Simulation summary

r2SCAN+rVV10 gives the reaction GaCl3(g) + H* → GaCl2* + HCl(g) (exchange with a surface group; the two bonds swap partners) at a surface Ge atom next to Si on hydrogen-passivated silicon (001) surface with 2×1 periodicity (2.36 nm² supercell) a length of the newly formed Ga-Ge bond in the product of 2.39 Å.